Simulation summary

With rev-vdW-DF2, we obtain for RhF6(a) + AlH3(a) → RhF5(a) + AlH3F(a) on a Rh(111) surface (remark: this method puts whole depositions too far uphill) a reaction energy with each species adsorbed separately of -3.43 eV. With ωB97M-V//ωB97X-D3(BJ), we obtain for gaseous RuF6 (name: ruthenium hexafluoride) (remark: the singlet is spin-contaminated, so the true gap is probably about twice this) an electronic energy of the singlet state with respect to the triplet state of 0.31 eV. Calculations on the gas-phase dissociative ionization e⁻ + As(OH)3 → As(OH)2⁺ + OH + 2 e⁻ with r2SCAN-D4//ωB97X-D3(BJ) (remark: not checked against measurements) yield a thermodynamic threshold energy at 0 K of 11.34 eV. Calculations on the breakup of an adsorbed H2 molecule into 2 surface-bound hydrogen atoms on the Si-terminated (112) face of MoSi2 in its tetragonal structure with rev-vdW-DF2 yield a length of the breaking H-H bond at the TS of 0.95 Å, a ν‡ (magnitude of the imaginary frequency, fixed slab) of 871 cm-1, a net adsorbate charge at the transition state from Bader analysis of -0.29 e and a ZPVE correction to the forward barrier height of -0.02 eV. Calculations on one CO2 molecule in hydrogenated amorphous silicon carbide (SiC:H) with 42% H (modelled as Si40C44H60) (at one cell's bottleneck, centred 1.73 Å from the nearest atom of the undisturbed glass, closest contact O to H 2.02 Å, at the transition state) with r2SCAN+rVV10 (remark: the glass is a bond-switching model; for the intact gas, which may also react with the glass) yield a Bader charge q_mol of the molecule of -0.09 e, a maximum bond length in the molecule of 1.169 Å, a largest shift in position of a host atom of 1.02 Å and a strain energy stored in the glass of 0.52 eV. Calculations on oxygen in an interstitial position (O(i)) in β-Si3N4 in P63/m (uncharged defects, concentration 1×10^20 cm^-3) with r2SCAN + T-matrix and Boltzmann transport (remark: this method missed its lab check; this method makes the pure crystal's conductivity far too high) yield a mean defect scattering rate of 2 THz phonons of 0.16 ns⁻¹, a mean defect scattering rate of 3 THz phonons of 2.5 ns⁻¹, a mean defect scattering rate of 4 THz phonons of 3.4 ns⁻¹, a mean defect scattering rate of 6 THz phonons of 81 ns⁻¹, a mean defect scattering rate of 8 THz phonons of 77 ns⁻¹ and a mean defect scattering rate of 12 THz phonons of 74 ns⁻¹. Calculations on the reaction O-H* + hexyne → O-(hexyne·H)* (hexyne = 3-hexyne) on amorphous TiO2 surface bearing 4.1 OH groups per nm² (1.46 nm² surface unit cell, gas-phase pressure of 10 Pa) with transition-state theory on r2SCAN+rVV10 (remark: this method missed its lab check on sticking probabilities; one patch of a glass that a learned potential made; the saddle may be that of another motion) yield an Arrhenius activation energy at 250 °C, relative to the adsorbed state of 0.98 eV, a lg(A/s⁻¹) for the forward reaction of the adsorbed reactant, T = 250 °C of 11.6, a log k (base 10, k in s⁻¹) for the surface reaction from the adsorbed state at 250 °C of 2.1, a log10 of the rate constant of the reverse reaction in s⁻¹ at 250 °C of 1.4 and a base-10 logarithm of the per-site forward rate in s⁻¹ at 250 °C, assuming no reverse reaction of -2.5. Calculations on a 3-atom Mn cluster on W(110) (lowest form found, unreacted with the surface) with PBEsol (remark: the same calculation in r2SCAN+rVV10 missed its lab check; its magnetic state differs between methods) yield a binding energy per atom relative to isolated adatoms (positive = bound) of 0.25 eV, a detachment energy of one atom to an isolated adatom of 0.42 eV and a cluster binding energy per atom with respect to atoms in vacuum (> 0 if bound) of 4.16 eV. Calculations on grain-boundary Ti in fcc Cu (Σ13 symmetric tilt, plane (431), axis [-111]) (taking the place of copper atoms, 3.07 solute atoms per square nanometre) with PBEsol + Landauer transport (remark: the same calculation in r2SCAN missed its lab check on pure metals' clean boundaries; may not be converged) yield an added area-specific resistance vs. the undoped boundary of 0.356 fΩ m², an area-specific resistance of 0.496 fΩ m², a mean electron reflection probability of 36.5 % and an area-normalised Landauer conductance, G/A of 0.7348 ×10¹⁵ S/m². Calculations on the reaction GeH4 → GeH3* + H* (with the H going to the surface's O) on amorphous HfO2 with 6.7 OH per nm² (1.19 nm² cell) with rev-vdW-DF2//r2SCAN+rVV10 (remark: not checked against measurements; one patch of a glass that a learned potential made; other bonds change too) yield an energy change of reaction from isolated reactants to adsorbed products of 0.40 eV. Calculations on Laves phase Cu3Mg2Si with RPBE (remark: not checked against measurements) yield a (ρ₀λ)_a, constant mean free path of 21.4 ×10⁻¹⁶ Ω m², a ρλ along the c axis at constant λ of 9.76 ×10⁻¹⁶ Ω m² and a directionally averaged resistivity–mean free path product, constant-λ approximation of 15.3 ×10⁻¹⁶ Ω m². With ωB97M-V//ωB97X-D3(BJ), we obtain for the gas-phase dissociation InMe2(nPr)⁻ → InMe2⁻ + nPr (remark: not checked against measurements) a fragmentation energy at 0 K of 1.56 eV. Calculations on the Si(OH)3-N(SiH3)2 + H3PO4 reaction in water (Si–N bond breaking, silicon nitride cluster model) (plus 3 explicit H2O, etchant conc. 1 M, proceeding associatively) with r2SCAN-D4/SMD//B3LYP-D4 (remark: this method missed its lab check) yield a ΔG(separated reactants → reactant complex) at 25 °C of 19.8 kJ/mol, a Gibbs free energy of the first transition state (Si-O bond formation) relative to the separated reactants at 25 °C of 68.4 kJ/mol, a ΔG of the adduct intermediate with respect to the separate reactants at 25 °C of 30.0 kJ/mol, a free energy of the second transition state (Si–N bond breaking) relative to the isolated reactants at 25 °C of 29.7 kJ/mol and a product-complex free energy at 25 °C, referenced to the free reactants of -10.3 kJ/mol. Calculations on the gas-phase dissociative ionization e⁻ + Ni(CO)2(NH3) → Ni(CO)(NH3) + CO⁺ + 2 e⁻ with ωB97M-V//ωB97X-D3(BJ) (remark: not checked against measurements) yield a thermodynamic threshold energy at 0 K of 15.20 eV. With optB88-vdW//rev-vdW-DF2, we obtain for the reaction cyclo[CH2CH2CH2CHCHCH]* → chd* + H* on Si-terminated C54-TiSi2(111) (chd: 1,3-cyclohexadiene) (remark: not checked against measurements) a reaction energy with each species adsorbed separately of 0.37 eV. With r2SCAN, we obtain for an O atom (bonded to 2 In and 2 Ga; 3.49 Å from the defect) at interstitial H (charge -1; as a hydroxyl; nearest metals Ga at 2.5 Å, In at 2.6 Å, Ga at 2.7 Å, In at 2.7 Å and In at 3.5 Å) in amorphous In-Ga oxide (In:Ga = 1:2) (remark: not checked against measurements; a learned potential made the glass; metals trap two of the electrons, and in HSE06 such forms are almost never as stable as charge +1; includes a lasting rearrangement of the glass; without the cell's charged background, about 0.2 eV higher per unit of positive charge; with the core hole its sign may differ) an initial-state chemical shift of the O 1s binding energy from its mean in the defect-free film of 0.50 eV and an initial-state chemical shift of the O 1s XPS binding energy from the same atom's defect-free value of 0.00 eV. With PBEsol ΔSCF on HSE06 geometries, we obtain for a Si atom (bonded to 4 N at 1.68 to 1.82 Å; 3.1 Å from the defect's centre; 6.9 Å into the amorphous Si3N4 from the interface) at an N vacancy (charge -1; 4.6 Å into the amorphous Si3N4 from the interface) in a stack of SiO2/Si3N4 (remark: atoms' shifts narrowly missed their lab check; one small model of the interface; the frozen core made Si's shifts 12% too large in test molecules) a Si 2p core-level shift (CLS) referenced to the same atom in the defect-free cell of -0.57 eV, an initial-state component of the Si 2p CLS vs. the same atom in the defect-free cell of -0.55 eV and a final-state (screening) contribution to the Si 2p binding energy shift relative to the same atom in the defect-free structure of -0.02 eV. With ωB97M-V//r2SCAN+rVV10, we obtain for the etch reaction ZnCl2(s) + pyridine(g) → ZnCl2(py)(g) (py = pyridine) of bulk solid ZnCl2 in Pna21 (remark: only r2SCAN+rVV10 has a lab check's verdict) a net reaction energy per atom removed of 0.41 eV. With transition-state theory on r2SCAN+rVV10, we obtain for the reaction Si-H* + Hf(NEtMe)4 → Si-Hf(NEtMe)3* + HNEtMe (Hf(NEtMe)4 = tetrakis(ethylmethylamido)hafnium) on H-passivated Si(100)-2×1 with each dimer atom bonded to one H (1.18 nm² surface unit cell, gas-phase pressure of 10 Pa) (remark: this method missed its lab check on sticking probabilities; crowded by its periodic images) a log10 of net reaction events per site per second at 150 °C, disregarding competing reactions of -2.3, a log10 of net reaction events per site per second at 250 °C, disregarding competing reactions of -2.8, a log10 of net reaction events per site per second at 350 °C, disregarding competing reactions of -3.1 and a log10 of net reaction events per site per second at 450 °C, disregarding competing reactions of -3.3. With LAK on r2SCAN geometries, we obtain for an O atom (neighbours Zn at 1.92 Å (which has 4 O), In at 2.20 Å (6 O), In at 2.28 Å (6 O), In at 2.31 Å (6 O); H at 2.24 Å; 2.24 Å from the defect) at interstitial H (charge 0; as H on metal; nearest metals Zn at 1.7 Å, Zn at 1.8 Å, In at 2.3 Å, In at 2.7 Å and Zn at 3.5 Å) in amorphous ternary oxide containing indium and zinc in a mole ratio of 1 to 2 (remark: a learned potential made the glass; this form is never the stable one in HSE06) an oxygen-17 isotropic hyperfine coupling (HFC) of -48.3 MHz, a smallest-magnitude principal value of the ¹⁷O hyperfine tensor of -26.3 MHz, an oxygen-17 principal hyperfine parameter A of intermediate magnitude of -26.6 MHz and a ¹⁷O hyperfine principal value (largest in magnitude) of -92.1 MHz. Calculations on a free-standing (110) slab of polar orthorhombic (Pca21) ZrO2 with 8 cation layers (polar axis along c, 1 HF adsorbed on each surface per 37 Å² cell) with r2SCAN+rVV10 (remark: not checked against measurements; sensitive to the arrangement of H; the k-mesh can miss a band edge) yield a mean ionization potential (IP) of the top and bottom surfaces of 7.46 eV, a mean of the top- and bottom-surface EAs of 3.09 eV and a calculated VBM–CBM gap (counting any surface states) of 4.37 eV. With r2SCAN, we obtain for an O atom (bonded to 2 In and 1 Ga; to 3 In and 1 Ga without the defect; 3.65 Å from the defect) at interstitial H (charge -1; as a hydroxyl; nearest metals Ga at 2.4 Å, In at 2.6 Å, In at 2.6 Å, In at 2.6 Å and In at 2.9 Å) in amorphous In-Ga-Zn oxide (In:Ga:Zn = 2:2:1) (remark: such values missed their lab check; a learned potential made the glass; it may ionize in a larger cell; metals trap two of the electrons, and in HSE06 such forms are almost never as stable as charge +1) a ¹⁷O quadrupolar coupling constant C_Q of 3.61 MHz and an electric-field-gradient (EFG) asymmetry η of 0.67. Calculations on missing O atom near the interface of an Al2O3 film on GaN(0001) (interface 1, GaN (0001) (Ga face)/amorphous Al2O3, d = 2.7 Å into the Al2O3, site bonded to 3 Al atoms) with HISS (remark: one site in one model; a metastable level in HSE06; a nearby site is lower; a lower state of another sort isn't counted; the carrier is trapped on other atoms nearby; not converged with the cell's size; the same calculation in HSE06 missed its lab check) yield a thermodynamic charge transition level ε(+1/0) referenced to the GaN valence band maximum of 3.40 eV. With DLPNO-CCSD(T)/CBS//B3LYP-D4 plus ωB97M-V/SMD solvation, we obtain for the reaction Si(SiH3)(OH)2-SiH3 + HF2⁻ (Si-Si cleavage, aqueous, Si cluster model) (plus 3 explicit H2O, etchant conc. 1 M, proceeding associatively) (remark: this method missed its lab check; the change with temperature is unreliable) a common logarithm of the transition-state theory (TST) rate per bond per second in 1 molar etchant at 80 °C of 2.8. Calculations on zinc blende GaN with Y on 4.17% of the cation sites (stress-free, one quasi-random Ga46Y2N48 cell) with PBEsol (remark: not checked against measurements) yield an energy difference from the wurtzite phase, E − E_wurtzite of 17.7 meV per formula unit. With r2SCAN with semicore states, we obtain for an O atom (bonded to 2 In and 1 Zn at 1.91 to 2.14 Å) in InGaZnO4 (amorphous, low density, 5.24 g/cm³) (pristine, quenched model 6) (remark: such values missed their lab check; a learned potential made the glass) a ¹⁷O quadrupolar coupling constant C_Q of 3.71 MHz. Calculations on an In atom (bonded to 6 O; 2.85 Å from the defect) at interstitial H (charge -1; as a hydroxyl; nearest metals In at 2.6 Å, Zn at 2.6 Å, In at 2.7 Å, Zn at 2.7 Å and In at 2.8 Å) in a-InGaZnO (In:Ga:Zn = 5:1:6) with LAK on r2SCAN geometries (remark: such values missed their lab check, which had only other elements; a learned potential made the glass; the structure isn't a minimum in HSE06; it may ionize in a larger cell; metals trap two of the electrons, and in HSE06 such forms are almost never as stable as charge +1) yield a ¹¹⁵In nuclear quadrupole coupling constant (C_Q) of -188 MHz. With PBEsol, we obtain for a foreign Cd atom on the (111) crystal face of Pd in Fm-3m (stepped (557) surface, unreconstructed, close-packed {100}-faceted steps, 13.4 Å terraces, atomic Cd adsorbed at fcc terrace sites 8.2 Å apart parallel to the step) (remark: not checked against measurements; on a coarse k-mesh) an E − E(adatom at its most stable terrace site) of 0.02 eV. Calculations on the reaction MoOF4 → MoOF3* + F* at a full inhibitor layer of butanethiol (bound by BuSH → C4H9S* + ½ H2; 5.9 per nm²) on bare Mo(110) (1.54 nm² cell, gas at 10 Pa) with transition-state theory on r2SCAN+rVV10 (remark: not checked against measurements; from a constrained structure, not a true saddle; the adsorbed precursor is ionized, so this holds only at about one per cell; the inhibitors move aside, over an unknown barrier; the top may be a constrained point on the way into the layer; with estimated vibrations) yield an Arrhenius activation energy at 400 °C, relative to the adsorbed state of 1.47 eV, a lg(A/s⁻¹) for the forward reaction of the adsorbed reactant, T = 400 °C of 12.2, a log k (base 10, k in s⁻¹) for the surface reaction from the adsorbed state at 400 °C of 1.2 and a base-10 logarithm of the per-site forward rate in s⁻¹ at 400 °C, assuming no reverse reaction of -2.1. With optB86b-vdW, we obtain for an antiparallel bilayer of MoSi2N4 in AbBcBbA CbBaBbC stacking (stacking listed bottom to top, anions in uppercase) (remark: not checked against measurements) a VBM relative to the vacuum level above of -5.505 eV and a conduction-band minimum (CBM) measured from the upper-surface vacuum level of -3.790 eV. Calculations on a rhodium substitutional on carbon (Rh(C)) in 3C-SiC (N_defect = 1e20 cm^-3, charge state +1, free-carrier scattering omitted) with PBEsol (partly with r2SCAN force constants) + T-matrix and Boltzmann transport (remark: the same calculation in r2SCAN missed its lab check on dopants that give free carriers; the defect's scattering is probably a little low; may not be converged in the phonon mesh; from a small supercell, whose images affect the defect strongly) yield a 200 K lattice thermal conductivity of 240 W m⁻¹ K⁻¹, a 400 K lattice thermal conductivity of 158 W m⁻¹ K⁻¹ and a 600 K lattice thermal conductivity of 117 W m⁻¹ K⁻¹. Calculations on cobalt diffusion via vacancies in Ti2CN in I41/amd (ordered alloy, substitutional on the Ti site, paired with a Ti vacancy) with RPBE on r2SCAN geometries (remark: the same calculation in r2SCAN missed its lab check) yield an extrinsic diffusion activation energy (fixed vacancy concentration) of 3.20 eV.